Calculated properties

a vacuum-separated Hf$_{0.5}$Zr$_{0.5}$O$_{2}$ (110) slab containing 4 cation planes and constructed from the tetragonal structure (space group P42/nmc) (indexed on a 3.6 × 3.6 × 5.2 Å cell, Hf and Zr in alternate planes, in-plane lattice relaxed, with areas as cut, bare, held to its symmetry) was studied in PBEsol on r2SCAN+rVV10 geometries (remark: not checked against measurements), where its energy of the uncleaved crystal above the bulk monoclinic phase (space group P21/c) equals 106.6 meV per cation.
Within r2SCAN+rVV10, a vacuum-separated ZrO$_{2}$ (100) slab containing 8 cation planes and constructed from the tetragonal structure (space group P42/nmc) (uncapped and unpassivated, modeled in a 2×1 cell, hkl referred to a 3.6 × 3.6 × 5.2 Å unit cell) (remark: not checked against measurements) is found to have an energy of the uncleaved crystal above the bulk monoclinic phase (space group P21/c) of 60.9 meV per cation.
Within r2SCAN on r2SCAN+rVV10 geometries, a free-standing (101) film of 8 cation layers cut from polar orthorhombic (Pca21) HfO2 (polar axis c, with 1 H2O taken up on each face per 36 Å² cell) (remark: not checked against measurements) is found to have an energy of the uncleaved crystal above the bulk monoclinic phase (space group P21/c) of 61.7 meV per cation.